r2SCAN on HSE06 geometries predicts that S on N's site next to a vacancy of N in wurtzite AlN (P63mc) (charge -1, spin 1/2, about C1 symmetry, nucleus: N with 4 Al at 1.86 to 1.97 Å, 1.97 Å from the atom with the most spin) (remark: in a test radical the isotropic part was over 25% off the all-electron value) has a ¹⁴N Fermi contact hyperfine constant of 32.6 MHz and a dipolar hyperfine coupling T of ¹⁴N (A∥ = A_iso + 2T) of 2.53 MHz.
HSE06 gives the (Al_B–Be_B) defect complex in h-BN (at the measured lattice, charge +1, spin 1, about C1 symmetry, nucleus: N with 2 B at 1.44 to 1.45 Å and 1 Be at 1.58 Å, 2.73 Å from the atom with the most spin) a ¹⁴N Fermi contact hyperfine constant of 6.88 MHz, a dipolar hyperfine coupling T of ¹⁴N (A∥ = A_iso + 2T) of 10.8 MHz, a quadrupolar coupling constant CQ for nitrogen-14 of 3.92 MHz, an EFG asymmetry parameter η of 0.64, an integrated spin magnetization in the atom's Voronoi volume of 0.436 electrons and a s-projected spin magnetization within the atom's PAW sphere of 0.010 electrons.